DFT results

PBEsol gives Ti4VGe3 in I4/mcm a V/N of 15.1 Å³ per atom.